First-principles data

Task: estimate the DFT (LDA) result for ordered YbNi2As0.5P1.5 (Amm2) (remark: doubtful: it includes the strain energy of another functional's geometry).
Answer: energy of mixing from YbNi2P2 and YbNi2As2 in the I4/mmm structure 3.958 meV/atom

Task: estimate the MS2 result for YbNi2AsP (Fmm2) (remark: doubtful: it includes the strain energy of another functional's geometry).
Answer: energy of mixing from YbNi2P2 and YbNi2As2 in the I4/mmm structure 13.72 meV/atom